HfRhNi2 in P4/mmm, neutral Rh vacancy, 32-atom cell / r²SCAN+rVV10 / DOS within ~0.4 eV of EF: 0.535 states/eV per atom / spin polarization ratio near the Fermi energy: -41.55 % / total spin magnetic moment of the cell: 4.076 μB / maximum spin magnetic moment on a single atom: 0.290 μB
MgGa2SiN4 in I-42m, (100) surface plane, thickness t = 9.1 Å / r2SCAN / ionization potential: 6.1 eV
Ag5Al7 in Pm, Pt_Ag (site 4 of 5), 1/10 substitution / HSEsol / DOS within ~0.4 eV of EF: 0.268 states/eV per atom
SnSb2Te4 in R-3m, Ge_Te (3-fold site), 1/16 substitution / PET-OMat-S (machine-learned potential) (remark: doubtful: it includes the strain energy of another functional's geometry) / substitution energy E_sub: 1.0 eV
K3Ir2O6 in R-3, Ba_K, 1/12 substitution / HSE06 / calculated largest Eg near the Fermi energy: 1.099 eV / calculated energy gap between occupied and unoccupied states: 1.099 eV / total spin magnetic moment of the cell: 1 μB / maximum spin magnetic moment on a single atom: 0.833 μB
CrP2 in C2/m, (100) surface, 17.6 Å film / r2SCAN / γ_surf: 1.5 J m⁻²
TiAg2Ga in P4/mmm / HSE06 / V/N: 17 Å^3/atom
Mo3Al8 in C2/m / PBEsol / DOS within ~0.4 eV of EF: 0.202 states/eV per atom